ferroelectric orthorhombic HfO2, Ti-for-Hf substitution, charge +2, spin 1, about C1 symmetry, nucleus: Hf with 7 O at 2.10 to 2.22 Å, 3.26 Å from the atom with the most spin; HSE06 (remark: hardly checked against measurements for such a metal; a lower, rearranged state exists; the electron may be partly the host's own; the isotropic part lacks core polarization); principal ¹⁷⁷Hf hyperfine value (smallest in size): -6.78 MHz; principal ¹⁷⁷Hf hyperfine value (middle in size): -7.00 MHz; principal ¹⁷⁷Hf hyperfine value (largest in size): -7.71 MHz